HfO4Zr (space group P-1), Se-on-O substitution, ordered alloy, Wyckoff 2i, site environment 1 Hf + 2 Zr + 1 O, d_avg = 2.20 Å
functional: DD-RSH-CAM
remark: this charge state isn't settled
distance from the Se atom to its nearest neighbour, Zr (charge 0): 2.47 Å
displacement of the Se atom from the lattice site (charge 0): 0.89 Å
distance from the Se atom to its nearest neighbour, Hf (charge -2): 2.46 Å
displacement of the Se atom from the lattice site (charge -2): 1.22 Å